crystal  symmetry  theory  result
Au4HgPd7  #2  r²SCAN  ρ 14.84 g/cm^3; formation energy ΔE_cp relative to the most competing phases 5 meV per atom; cohesive energy E_c 3.70 eV/atom; density of states at the Fermi level 0.54 per eV per atom
AuIn2Pd  #225  r²SCAN  surface energy of the most stable facet and termination 0.56 J/m^2; work function of the most stable termination of the lowest-energy surface 4.41 eV